First-principles data

[B2GP-PLYP-D3(BJ)//ωB97X-D3(BJ)] gas-phase dissociative electron attachment e⁻ + GaMe(OSiH3) → Ga(OSiH3)⁻ + CH3 (remark: not checked against measurements): thermochemical threshold energy at 0 K = 0.83 eV